Within a mean-field microkinetic model on rev-vdW-DF2 (worse than guessing on published processes), thermal ALD of ZrAl3 on Al-terminated D023-ZrAl3(110) from Zr(N(CH3)2)3Cp, then Al(CH3CH(CH2)CH3)3 (doses: 10 Pa for 2 s then 100 Pa for 10 s, with 5 s purges) (remark: this model missed its lab check; the model has no sink for the precursor's carbon, so any that stays limits growth; the cycles deposit an excess of the co-reactant's metal, with solid AlN favoured; the co-reactant alone keeps depositing its own metal) is found to have a net Al GPC at 300 °C of 18000 atoms/nm² and a net Zr GPC at 300 °C of 0.00 atoms/nm².